formula & system & functional & remark & reaction barrier referenced to the separately adsorbed reactants [eV] \\
\hline
reaction Ru(cymene)(tmm)* + O* → Ru(CH2C(CH)CH2)(cymene)* + OH* on Ru(0001) & cymene: p-cymene, tmm: trimethylenemethane & r²SCAN+rVV10//rev-vdW-DF2 & the same calculation in rev-vdW-DF2 missed its lab check & 1.41 \\